Simulation summary

Tl2Lu2SnS5 in No. 160 (ion: Tl, by: vacancy) was studied in the learned potential PET-MAD (on structures that it relaxed and DFT didn't), where its Tl vacancy migration barrier from a machine-learned potential equals 0.65 eV.